DFT results

compound, space group, case, functional, remark, result
Pd5Zn, Cmmm, -, DFT (LDA), doubtful: it includes the strain energy of another functional's geometry, heat of formation -0.2 eV per atom
Sn₂Ge₄SiC, "Fmm2, No. 42", uniaxial [001] strain of +0.8%, DFT-HSE06, without LO-TO splitting, highest Γ-point phonon frequency 571 cm-1